DFT results

transition state 4 for H3PO4-mediated Si-N bond scission in SiF3-NHSi(OH)3, a cluster model of SiN_x, in aqueous solution, 3 further explicit waters, etchant at 1 mol/L, associative path; at this point: H transfer
functional: B3LYP-D4/C-PCM
interatomic distance r(Si-N) for the bond to the departing group: 1.986 Å
imag. freq. (abs. value): 526 cm⁻¹

transition state of the gas-phase protolysis SiH(N(CH3)2)3 + HI → SiHI(N(CH3)2)2 + HN(CH3)2, singlet path, step 2 of 2
functional: ωB97X-D3(BJ)
scissile Si–N bond distance: 1.99 Å
Mayer bond order of the Si–N bond broken in the reaction: 0.67
scissile H–I bond distance: 2.53 Å
Mayer bond order of the H–I bond broken in the reaction: 0.10
d(Si–I) for the bond formed by the reaction: 2.91 Å
Si-I MBO (bond formed on reaction): 0.58

first transition structure in the reaction where HF cleaves the Si–N bond of Si(NH2)2(OH)–NHSiH3 (a molecular model of silicon nitride) in water, 4 further explicit waters, etchant at 1 mol/L, associative path; at this point: Si-F forms
functional: B3LYP-D4/C-PCM
interatomic distance r(Si-N) for the bond to the departing group: 1.702 Å
imag. freq. (abs. value): 113 cm⁻¹
Si-F distance (forming bond): 2.425 Å
angle of the bond being formed to the leaving-group bond: 79 deg

fourth transition state in the aqueous cleavage of the Si-N bond of Si(NH2)2(OH)-NHSiH3 (a cluster model of silicon nitride) by water, 6 further explicit waters, in pure water, associative path; at this point: H transfer
functional: B3LYP-D4/C-PCM
interatomic distance r(Si-N) for the bond to the departing group: 1.884 Å
imag. freq. (abs. value): 933 cm⁻¹